When interstitial C next to interstitial H in C [Fd-3m] (charge -1, Cs symmetry, local vibrational mode: the 5th highest of 7 found about its light atoms, mostly of atoms other than the defect's H and C) is calculated with r2SCAN, the harmonic wavenumber is 1592 cm-1 and the harmonic wavenumber (¹³C in place of ¹²C at a C 1.31 Å from the defect's C) is 1558 cm-1.
We ran dielectric-dependent range-separated hybrid r²SCAN on Sn-for-S substitution in a freestanding 2H-phase WS2 monolayer (remark: such values missed their lab check) and found that its transition level above valence band (+1/0) is 0.64 eV, its transition level below conduction band (+1/0) is 2.29 eV, its transition level relative to the vacuum level (+1/0) is -5.79 eV, its transition level above valence band (0/-1) is 1.89 eV, its transition level below conduction band (0/-1) is 1.04 eV and its transition level relative to the vacuum level (0/-1) is -4.54 eV.
We ran r2SCAN on O interstitial in an amorphous In-Ga mixed oxide (In:Ga = 1:2 by moles of metal) (charge 0, as a peroxide ion, with O bonded to Ga at 1.95 Å, In at 2.25 Å, and O bonded to Ga at 1.97 Å, In at 2.30 Å) (remark: a learned potential made the glass) and found that its O-O bond length is 1.455 Å, its highest harmonic wavenumber of the defect's atoms, with the host held is 945 cm-1 and its mean Bader charge of that O is -0.71 e.
When the ligand transfer F* + HBr → Br* + HF, which hands Br to a top Ca atom (originally bonded to 7 F) on CaF2(111) facet (surface unit cell of 1.52 nm²) is calculated with transition-state theory on ωB97M-V//r²SCAN+rVV10 (remark: r2SCAN+rVV10 missed its lab check on barriers; a barrierless path may exist; a higher saddle may lie on the way; the products lie above the transition state; the saddle covers only a later part of the step), the log10 of the rate of crossing the barrier in s⁻¹ (from the gas at 1 Torr, per free site, 150 °C) is 4.0, the log10 of the rate of crossing the barrier in s⁻¹ (from the gas at 1 Torr, per free site, 250 °C) is 3.6, the log10 of the rate of crossing the barrier in s⁻¹ (from the gas at 1 Torr, per free site, 350 °C) is 3.4, the log10 of the rate constant of crossing the barrier in s⁻¹ (from the start of the path, 150 °C) is 11.5, the log10 of the rate constant of crossing the barrier in s⁻¹ (from the start of the path, 250 °C) is 11.7 and the log10 of the rate constant of crossing the barrier in s⁻¹ (from the start of the path, 350 °C) is 11.8.
When Pt(PF3)4 on hydroxylated α-cristobalite SiO2(101) with 4.9 Q3 silanols per nm² (non-dissociative adsorption, θ = 0.61 nm⁻²) is calculated with ωB97M-V//r²SCAN+rVV10 (remark: the same calculation in r2SCAN+rVV10 missed its lab check), the adsorption energy (negative if bound) is -0.73 eV.
We ran PBEsol on HSE06 geometries on a Si monovacancy (VSi) in hafnium orthosilicate [#141] (charge -2, spin 1, about C2 symmetry, nucleus: Si with 4 O at 1.62 to 1.63 Å, 3.73 Å from the atom with the most spin, mean of 2 alike) (remark: this charge is never the stable one; the isotropic part lacks core polarization) and found that its isotropic ²⁹Si hyperfine coupling a is -13.9 MHz and its axial ²⁹Si hyperfine coupling b (A∥ = a + 2b) is -1.58 MHz.
We ran r2SCAN on InP (F-43m) with Mg on 6.25% of the In sites (1.2×10²¹ cm⁻³) (periodic array of neutral dopants, at the undoped r2SCAN+rVV10 lattice, no spin-orbit coupling) (remark: not checked against measurements) and found that its dopant scattering potential for holes (rms matrix element times cell volume, between states 0.76 Å⁻¹ apart and 0.25 eV from the band edge) is 23 eV Å³.
We ran r2SCAN on the Ag atom at a Σ9 [1-10] asymmetric tilt boundary with (111)/(-1-15) boundary planes in fcc Cu (on a Cu site at a distance of 3.4 Å from the grain boundary plane, 1 solute atom per 1.00 nm² of boundary) (remark: this method missed its lab check) and found that its segregation energy from a substitutional site in bulk Cu (negative if bound) is -0.20 eV.
We ran harmonic transition-state theory on r²SCAN+rVV10//rev-vdW-DF2 on the reaction CCHC* → CCC* + H* on Al-terminated Al3Ta(110) (remark: the same calculation in rev-vdW-DF2 missed its lab check on barriers) and found that its log10 of the forward rate constant in s⁻¹ (200 °C) is -0.1, its log10 of the forward rate constant in s⁻¹ (300 °C) is 2.2, its log10 of the forward rate constant in s⁻¹ (400 °C) is 3.9 and its log10 of the backward rate constant in s⁻¹ (300 °C, per site at unit coverages) is 1.0.
We ran r2SCAN on an Ag-for-Hf substitution (AgHf) in HZO [#7] (ordered alloy, lowest-energy configuration for each charge state) (remark: not checked against measurements) and found that its lowest principal value of the elastic dipole (positive if it expands the crystal) (charge -1, Fermi level at the valence band top) is -4.3 eV, its middle principal value of the elastic dipole (positive if it expands the crystal) (charge -1, Fermi level at the valence band top) is 0.6 eV and its highest principal value of the elastic dipole (positive if it expands the crystal) (charge -1, Fermi level at the valence band top) is 9.7 eV.
We ran rev-vdW-DF2//r²SCAN+rVV10 on the NH3 + bare rutile SnO2(110) system (non-dissociative adsorption, θ = 0.78 nm⁻²) (remark: depends on the slab's thickness) and found that its adsorption energy (negative if bound) is -1.74 eV.
When one Cu atom on free-standing monolayer 1H-MoTe2 with one Te vacancy in the upper face is calculated with HSE06+rVV10 on r²SCAN+rVV10 geometries (remark: the same calculation in r2SCAN+rVV10 missed its lab check), the binding energy (at its deepest site, against the free atom, positive if bound) is 3.54 eV and the energy relative to an adatom on the pristine sheet (at its deepest site) is -2.04 eV.
When wurtzite Ga0.75Sc0.25N with La on 16.7% of the cation sites (stress-free, one quasi-random Ga28Sc12La8N48 cell, single domain) is calculated with r2SCAN (remark: not checked against measurements), the piezoelectric constant e33 is 1.60 C/m², the piezoelectric constant e31 is -0.55 C/m², the piezoelectric constant e15 is -0.43 C/m² and the piezoelectric constant e31,f of a clamped film is -1.38 C/m².
When a Zn atom (bonded to 4 O; 2.44 Å from the defect) at interstitial H (charge -1; as a hydroxyl; nearest metals Zn at 2.4 Å, Zn at 2.5 Å, In at 2.6 Å, In at 2.8 Å and In at 3.0 Å) in amorphous In-Ga-Zn-O (In:Ga:Zn = 2:1:1) is calculated with HSE06 on r²SCAN geometries (remark: such values missed their lab check; a learned potential made the glass; metals trap two of the electrons, and in HSE06 such forms are almost never as stable as charge +1), the quadrupole coupling C_Q of ⁶⁷Zn is 18.7 MHz.
We ran ωB97M-V//ωB97X-D3(BJ) on the gas-phase formation of SiHCl2N(CH3)2 and HCl from SiHCl3 and HN(CH3)2 by protonolysis and found that its reaction enthalpy at 298 K is 13.9 kJ/mol, its Gibbs energy of reaction at 100 °C and 1 bar is 17.8 kJ/mol, its Gibbs energy of reaction at 200 °C and 1 bar is 19.2 kJ/mol, its Gibbs energy of reaction at 300 °C and 1 bar is 20.5 kJ/mol and its Gibbs energy of reaction at 400 °C and 1 bar is 21.7 kJ/mol.
We ran HSE06 on r²SCAN geometries on an O atom (neighbours Zn at 2.05 Å (which has 4 O), In at 2.12 Å (5 O), In at 2.12 Å (6 O), Zn at 2.16 Å (5 O); 2.39 Å from the defect) at an O vacancy holding two H (charge +1; as two H on metals; the missing O was bonded to 2 In and 2 Zn; nearest metals Zn at 1.9 Å, In at 2.1 Å, In at 2.3 Å, Zn at 3.0 Å and Zn at 3.4 Å) in a-InZnO (In:Zn = 1:2) (remark: a learned potential made the glass; this form is never the stable one in HSE06) and found that its isotropic ¹⁷O hyperfine coupling is -27.4 MHz, its principal ¹⁷O hyperfine value (smallest in size) is -9.7 MHz, its principal ¹⁷O hyperfine value (middle in size) is -9.8 MHz and its principal ¹⁷O hyperfine value (largest in size) is -62.6 MHz.
When the reaction O-Hf(C5H5)(NMe2)2* + H2O → O-Hf(C5H5)(NMe2)(OH)* + HNMe2 (co-reactant's ligand exchange; following O-H* + HfCp(NMe2)3 → O-Hf(C5H5)(NMe2)2* + HNMe2; the grafted Hf is bonded to two O of the surface) on hydroxylated monoclinic HfO2(-111) surface with terminal and bridging OH densities of 2.3 and 2.3 nm⁻², respectively (surface cell area 1.31 nm²) is calculated with r²SCAN+rVV10, the zero-point correction to the activation barrier (from the adsorbed state) is -0.08 eV, the zero-point correction to the transition-state energy (relative to the separated reactants) is 0.05 eV, the zero-point correction to the adsorption energy before reaction is 0.13 eV and the zero-point correction to the reaction energy (from the separated reactants to the separated products) is 0.05 eV.
We ran r²SCAN+rVV10 on one Sb atom on free-standing monolayer 1H-WSe2 with two neighbouring Se vacancies in the upper face (where it lands from above) (remark: this method missed its lab check) and found that its height above the sheet's mid-plane is 2.00 Å.
We ran r²SCAN on HSE06 geometries on B on C's site next to F on C's site in 4H-SiC [P63mc] (4H polytype, charge +1, spin 1/2, on the quasi-cubic site of C and the quasi-cubic site of C, about C1 symmetry, nucleus: B with 4 Si at 1.87 to 1.96 Å, part of the defect, 4.9 Å from the atom with the most spin) (remark: this charge is never the stable one; in a test radical the isotropic part was over 25% off the all-electron value) and found that its isotropic ¹¹B hyperfine coupling a is -0.53 MHz and its axial ¹¹B hyperfine coupling b (A∥ = a + 2b) is 1.37 MHz.
We ran B2GP-PLYP-D3(BJ)//ωB97X-D3(BJ) on the gas-phase dissociative ionization e⁻ + MoF5(SMe) → MoF5 + SMe⁺ + 2 e⁻ (remark: not checked against measurements) and found that its thermochemical threshold energy at 0 K is 10.75 eV.
When an O vacancy holding one H (charge 0; as H on metal; the missing O was bonded to 1 In and 3 Zn; nearest metals Zn at 1.9 Å, Zn at 2.0 Å, In at 2.2 Å, Zn at 2.2 Å and Zn at 3.1 Å) in amorphous In-Ga-Zn-O (In:Ga:Zn = 5:1:6) is calculated with r2SCAN (remark: not checked against measurements; a learned potential made the glass; it may ionize in a larger cell; this form is never the stable one in HSE06), the standard deviation of the whole ESR pattern from In, Ga and H hyperfine splittings is 47.0 mT, the standard deviation of the whole ESR pattern from In, Ga and H hyperfine splittings (without the nucleus that adds most) is 36.8 mT and the participation ratio of the spin (as a share of a cell of about 160 atoms) is 0.123.
When an O atom (bonded to 2 In and 2 Zn at 1.86 to 2.28 Å) in amorphous In-Ga-Zn-O (In:Ga:Zn = 5:1:3) (pristine, quenched model 1) is calculated with r2SCAN (remark: such values missed their lab check; a learned potential made the glass), the quadrupole coupling C_Q of ¹⁷O is 3.41 MHz and the field-gradient asymmetry η is 0.45.
We ran HSE06 on r²SCAN+rVV10 geometries on wurtzite AlN containing 8.33 at.% gadolinium relative to total cations ((0001) film, +3% biaxial strain, one Al44Gd4N48 SQS) (remark: this method missed its lab check; 4f levels left out) and found that its theoretical band gap (counting any defect levels) is 4.55 eV.
When slip by 1/2[1-10] on (111) in TiAl [P4/mmm] (under 3% tensile strain along the plane's normal, counting the work against that constant stress) is calculated with RPBE on r²SCAN geometries (remark: not checked against measurements), the unstable stacking fault energy (also relaxed sideways) is 443 mJ/m².